Simulation summary

SevenNet-l3i5 (machine-learned potential) run on Hf₂Ta₃WC₆ (P3̄m1) finished: enthalpy of formation = -0.65 eV/atom
PBEsol run on ScAl₃Ga₂N₆ (P3m1) finished: V/N = 11.4 Å³/atom
HSE06 run on Hf2TiSiC4 (P3m1) finished: calculated VBM–CBM gap = 1.58 eV
r2SCAN run on Sc₄TiVNi₆ (C2/m) finished: density of electronic states g(E) within roughly 0.4 eV on either side of the Fermi level = 0.741 states/eV per atom
HSEsol run on Ga₅AlN₂P₄ (P3m1), ε_biax = -0.8% in the (112̄0) plane finished: calculated VBM–CBM gap = 0.20 eV
PBEsol run on Y3PdAg2 (P-3m1) (remark: without LO-TO splitting) finished: highest phonon wavenumber at q = 0 (without LO–TO splitting) = 155 cm⁻¹
PET-OMAD-S+D3(BJ) (machine-learned potential) run on SrCa2NSb (P4/mmm) finished: enthalpy of formation = -1.23 eV/atom
r2SCAN run on Au₄SiP (R3̄m) finished: bulk resistivity × MFP, c direction = 11.60 10⁻¹⁶ Ω m²
r2SCAN run on Cu₂Si (P6̄2m) finished: density of electronic states g(E) within roughly 0.2 eV on either side of the Fermi level = 0.224 states/eV per atom
PBEsol+DMFT run on CrMn₂Ni (Fm3̄m) finished: largest local d moment surviving at long times in the paramagnet = 3.853 μB, largest instantaneous d-shell magnetic moment = 4.035 μB
HSE06 run on TaZrCrMo₃ (R3m), at the lattice parameters of HfZrCrMo₃ (remark: doubtful: the average over energy may be far from the value at the Fermi level itself, and can even change the other way) finished: density of electronic states g(E) within roughly 0.2 eV on either side of the Fermi level = 0.423 states/eV per atom
AM05 run on Mn₄RhAu₃ (I4/mmm) (remark: not the ground state; doubtful: it includes the strain energy of another functional's geometry) finished: enthalpy of formation = 0.08 eV/atom
PBE0 run on MgZnO₂ (P3̄m1), under an applied pressure of 10 GPa finished: calculated VBM–CBM gap = 4.76 eV; vs measured: Mg0.5Zn0.5O (alloy): band gap 4.5 eV (film)
HSEsol run on Ag₃AuS₂ (R3̄m) finished: calculated lowest direct bandgap = 2.639 eV
r2SCAN+SOC run on PdGa₂ (I4/mcm) finished: V/N = 16.3 Å³/atom
PET-OMAD-S (machine-learned potential) run on AgCuAl2Se4 (I-42m) finished: V/N = 22.6 Å³/atom
r2SCAN run on GaAlN₂ (Pmn2₁), (001) plane strained biaxially by -4.5%, remaining dimensions unchanged finished: calculated lowest direct bandgap = 3.861 eV
r2SCANh run on In₆PSb₅ (C222), under an applied pressure of 1 GPa finished: calculated lowest direct bandgap = 0.636 eV
PBEsol+D3(BJ) run on Mg₂SnGe₂O₈ (C2/m) finished: one-third of the trace of the high-frequency dielectric tensor = 3.540, direction-averaged n(0) = 1.881
HSE06 run on Pb₅Sn₃Se₈ (R3̄m), at the lattice parameters of Cd₅Sn₃Se₈ finished: calculated VBM–CBM gap = 0.00 eV
optB86b-vdW+U run on BaCu₂SiSe₂Te₂ (C2) finished: V/N = 26.9 Å³/atom
r2SCAN run on Be₂ZnHgS₄ (P4̄2m), (001) plane strained biaxially by +1%, remaining dimensions unchanged finished: lowest ω_opt(Γ) (< 0 if imaginary) = 66.86 cm⁻¹, one-third of the trace of the high-frequency dielectric tensor = 5.883, direction-averaged n(0) = 2.425, extraordinary minus ordinary refractive index = 0.055
HSE06 run on Pt3Al (Fm-3m), on the lattice of Cu3Al finished: density of electronic states g(E) within roughly 0.2 eV on either side of the Fermi level = 0.326 states/eV per atom, Fermi velocity averaged over the Fermi surface = 6.839 10⁵ m/s
r2SCAN run on SrRuNiO₆ (P312) finished: lowest ω_opt(Γ) (< 0 if imaginary) = -256.9 cm⁻¹
PET-OMat-S (machine-learned potential) run on V₇W (I4/mmm) finished: V/N = 13.8 Å³/atom
vdW-DF2 run on Sr₂SI₂ (P3̄m1) finished: enthalpy of formation = -2.20 eV/atom
GFN1-xTB (tight binding) run on Sn₂Ge₅Si (P3m1), uniaxially strained by +1.5% along [0001] (remark: without LO-TO splitting) finished: highest phonon wavenumber at q = 0 (without LO–TO splitting) = 362 cm⁻¹
HSE12 run on K₂TeBr₃Cl₃ (Cm) (remark: without LO-TO splitting) finished: highest phonon wavenumber at q = 0 (without LO–TO splitting) = 269 cm⁻¹
r2SCAN run on La₄AlGa₃ (Cm) (remark: doubtful: the cell and its end members may not have kept one structure) finished: energy of mixing ΔE_mix (reference states: LaGa and LaAl, both in space group Cmcm) = -1.473 meV per atom
BEEF-vdW run on Y2HfAs3 (P-3m1) finished: V/N = 22.9 Å³/atom
r2SCAN run on GaGeP (P3m1) (remark: without LO-TO splitting) finished: highest phonon wavenumber at q = 0 (without LO–TO splitting) = 378 cm⁻¹
r2SCAN run on NbMoAl (Imma) finished: calculated density = 7.283 g/cm3, average nearest-neighbor distance = 2.714 Å, length of lattice vector a = 5.070 Å, length of lattice vector b = 5.241 Å, lattice parameter c = 7.409 Å, average distance from the Mo site to its 6 nearest neighbors = 2.577 Å